DFT results

| formula | symmetry | system | theory | remark | result |
|---|---|---|---|---|---|
| amorphous SiO2 with 4.1 OH per nm² | - | reaction Mo(CO)6 → Mo(CO)5* + CO at a full inhibitor layer of 1,2,4-triazole (bound by triazole + OH* → C2H2N3* + H2O; 3.4 per nm²), 1.45 nm² cell, gas at 10 Pa | transition-state theory on HSE06-D3(BJ)//r2SCAN+rVV10 | not checked against measurements; one patch of a glass that a learned potential made; the slab has a lower form; with estimated vibrations | log₁₀ of the net reaction rate per surface site (s⁻¹) at 150 °C, side reactions ignored -15.0; log₁₀ of the net reaction rate per surface site (s⁻¹) at 250 °C, side reactions ignored -12.2; log₁₀ of the net reaction rate per surface site (s⁻¹) at 350 °C, side reactions ignored -10.3 |
| amorphous phase of In-Ga-Zn-O with 10:1:1 cation stoichiometry | - | O atom (bonded to 4 In at 2.09 to 2.38 Å), quenched structure 4, no defects | r2SCAN with semicore states | such values missed their lab check; a learned potential made the glass | ¹⁷O quadrupole coupling constant (C_Q) -1.39 MHz |
| monoclinic ordered Hf<sub>0.5</sub>Zr<sub>0.5</sub>O<sub>2</sub> | No. 7 | V<sub>Zr</sub> defect, spin magnetic moments of 0 and 1 μB in charge states 0 and -1, respectively | HSE06 hybrid DFT | the same atoms are lower as another defect; a lower electronic state was found; one vibration describes it poorly; from an extrapolated curve; such barriers missed their lab check, and real ones can be far lower | classical thermal barrier for electron capture from the 1D configuration-coordinate model, starting charge state 0 0.02 eV; non-radiative electron-capture barrier by Marcus theory, starting from charge state 0 0.03 eV |
| beta-Ga2O3 | C2/m | interstitial Ga, net spin 1 μB at charge +2 and 0 μB at charge +1 | DD-r2SCAN | one charge is never the lowest (negative U); from an extrapolated curve; such barriers missed their lab check, and real ones can be far lower | classical thermal barrier for electron capture from the 1D configuration-coordinate model, starting charge state +2 0.01 eV |